Calculated properties

1. a-SiYOx (Si:Y = 60:40): r²SCAN+rVV10 (remark: a learned potential made the glass) minimum thermal conductivity κ_min at 300 K from the Cahill model 0.99 W/mK, Cahill–Pohl κ_min(T → ∞) 1.1 W/mK, longitudinal sound velocity 5.54 km s⁻¹, S-wave velocity 2.95 km s⁻¹
2. amorphous Zr50Bi28Ti22 oxide: r²SCAN+rVV10 (remark: a learned potential made the glass) minimum thermal conductivity κ_min at 300 K from the Cahill model 0.85 W/mK, Cahill–Pohl κ_min(T → ∞) 0.94 W/mK, longitudinal sound velocity 4.66 km s⁻¹, S-wave velocity 2.47 km s⁻¹
3. amorphous Ge32Sb16Se31Te21: r²SCAN+rVV10 (remark: a learned potential made the glass; its conductivities tend to be high) minimum thermal conductivity κ_min at 300 K from the Cahill model 0.30 W/mK, Cahill–Pohl κ_min(T → ∞) 0.31 W/mK, longitudinal sound velocity 2.54 km s⁻¹, S-wave velocity 1.39 km s⁻¹
4. amorphous gallium zinc indium oxide (Ga0.39Zn0.39In0.22O1.305): r²SCAN+rVV10 (remark: a learned potential made the glass) minimum thermal conductivity κ_min at 300 K from the Cahill model 0.93 W/mK, Cahill–Pohl κ_min(T → ∞) 1.0 W/mK, longitudinal sound velocity 5.01 km s⁻¹, S-wave velocity 2.52 km s⁻¹